Computed values

crystal	symmetry	case	method	result
In2GaB3N3P3	P31m	-	PBE	average volume per atom 13.4 A^3/atom
nickel silicide NiSi	Pmmn	(010) face, 8.2 Å slab	PET-OMat-S (machine-learned potential)	surface energy σ 1.66 J m-2